First-principles data

DFT-r2SCAN gives Ti8AlS9 (R3m) (far pair) a density of electronic states g(E) within roughly 0.4 eV on either side of the Fermi level of 0.344 states/eV per atom.

DFT-PBEsol predicts that Al-site In (site 3 of 4) in TiNi₂Al₅ (P2/m, monoclinic) (substituted fraction x = 1/20) has a density of electronic states g(E) within roughly 0.4 eV on either side of the Fermi level of 0.621 states/eV per atom.

DFT-PBEsol predicts that Fe-site Zn in SrAcFeO₄ (I4mm, tetragonal) (substituted fraction x = 1/5) has a substitution energy E_sub of -0.18 eV.

DFT (LDA) gives a 2D form of TlCrO₂Cl₂ (Pmm2, orthorhombic) (1L) a largest single-site spin moment (m_max) of 2.948 μB.

r2SCAN+rVV10 predicts that SrCoTeO₅ (C2/c, monoclinic) has a magnetization M of 0.38 Bohr magnetons per atom.

DFT-PBEsol predicts that a (001) surface slab of PtNi₂ (approximately 11 Å thick, with Fe on the outermost Ni sites) has a density of electronic states g(E) within roughly 0.2 eV on either side of the Fermi level of 1.279 states/eV per atom, a degree of spin polarisation around E_F of -59.47 % and a largest single-site spin moment (m_max) of 3.151 μB.

PET-OMAD-S+D3(BJ) (machine-learned potential) predicts that gamma-Sn₃N₄ has a V/N of 12.9 Å³ per atom.

DFT-r2SCAN gives Sc-site Ta in rock-salt ScSe (Fm3̄m, cubic) (substituted fraction x = 1/16) (remark: doubtful) a substitution energy E_sub of 3.60 eV.